DFT-LDA gives the (100) MoGeSi surface (No. 129) (slab thickness = 6.8 Å) (remark: doubtful: it includes the strain energy of another functional's geometry) a specific surface energy of 2.35 J/m2.

GGA-PBEsol gives the (110) CoCu8 surface (No. 139) (slab thickness = 10.6 Å) a specific surface energy of 1.81 J/m2.

WC predicts that the (100) NbMo surface (No. 129) (slab thickness = 9.0 Å) (remark: doubtful: it includes the strain energy of another functional's geometry) has a specific surface energy of 2.73 J/m2.

r²SCAN gives the (001) Y4CoPd surface (No. 15) (slab thickness = 10.2 Å) a specific surface energy of 1.10 J/m2.

HSE gives the (100) surface of SrPdIn4 (P21/m) (4.4 Å film) (remark: doubtful: it includes the strain energy of another functional's geometry) a specific surface energy of 0.78 J/m2.

HISS+SOC gives the (110) In3P2Sb surface (No. 36) (slab thickness = 4.2 Å) (remark: doubtful: it includes the strain energy of another functional's geometry) a specific surface energy of 0.45 J/m2.

SevenNet-l3i5 (machine-learned potential) predicts that the (10-10) surface of Ba2Ca7 (P-31m) (11.9 Å film) has a specific surface energy of 0.22 J/m2.

PET-MAD-S 1.6 (machine-learned potential) predicts that the (10-10) surface of La3Au2Ag3 (P-62m) (19.3 Å film) has a specific surface energy of 1.11 J/m2.

PBEsol+D3(BJ) gives the (110) cubic elpasolite Cs2KInCl6 surface (slab thickness = 15.4 Å) (remark: doubtful: it includes the strain energy of another functional's geometry) a specific surface energy of 0.28 J/m2.

HSE gives the (110) surface of Pd2NiAu3Sn6 (C2/m) (12.1 Å film) (remark: doubtful: it includes the strain energy of another functional's geometry) a specific surface energy of 0.92 J/m2.

PET-MAD-S 1.6 (machine-learned potential) gives the (010) Cu2HgGeSSe3 surface (No. 8) (slab thickness = 16.1 Å) a specific surface energy of 0.47 J/m2.

PET-OMat-S (machine-learned potential) predicts that the (110) surface of CoNiCu3 (I4mm) (3.5 Å film) has a specific surface energy of 1.94 J/m2.

r²SCAN gives the (001) In3Te surface (No. 62) (slab thickness = 9.7 Å) (remark: doubtful) a specific surface energy of 0.27 J/m2.

MACE-MPA-0 (machine-learned potential) gives the (010) facet of iron chromium sulfide (FeCr2S4) (No. 12) (slab thickness = 4.7 Å) a specific surface energy of 0.55 J/m2.

BEEF-vdW gives the (110) V3Ag2 surface (No. 139) (slab thickness = 8.5 Å) (remark: doubtful: it includes the strain energy of another functional's geometry) a specific surface energy of 1.66 J/m2.

WC gives the (010) Ba2HgO2Br2 surface (No. 12) (slab thickness = 10.6 Å) (remark: doubtful: it includes the strain energy of another functional's geometry) a specific surface energy of 0.44 J/m2.